DFT results

Formula; Symmetry; System; Functional; Remark; Result
CuAu-I ordered As2GaIn; P-4m2; interstitial Ti (Ti_i) diffusion, an ordered alloy, path: the lowest for long-range travel within one plane, charge +2; r²SCAN; not checked against measurements; migration barrier 0.92 eV
ruthenium aluminide; Pm-3m; vacancy-mediated migration of Ag, on Al's site, paired with a vacancy of Al; PBEsol on r2SCAN geometries; "not checked against measurements; a structure wasn't relaxed in its final electronic state; a lower, disordered structure isn't counted; an upper bound; activation energies built on it missed their lab check"; "migration energy for three-dimensional diffusion 3.58 eV; energy of the highest solute–vacancy exchange transition state above the lowest-energy solute–vacancy pair 0.90 eV"
diffusion of the interstitial N along the Σ3 (112)[1-10] symmetric tilt grain boundary in CsCl-type NiAl; -; -; r²SCAN; not checked against measurements; "migration barrier Em, [1-10] direction 0.74 eV; migration barrier Em, [11-1] direction 1.29 eV; lowest activation energy for migration along the boundary minus that in the bulk 0.20 eV; migration barrier in the easiest direction minus the bulk's, plus the segregation energy -0.49 eV"
trimolybdenum silicide; Pm-3n; Si self-interstitial; GGA-PBEsol; "the same calculation in r2SCAN missed its lab check on diffusion in compounds; its lowest form is Si on Mo's site plus Mo interstitial; a lower path may exist; the path's top is no true saddle, so the barrier is a little low"; "migration barrier 0.53 eV; Q (formation plus migration), stoichiometric crystal at 300 °C 6.91 eV; energy of the migration saddle point above the unreconstructed defect configuration 0.01 eV"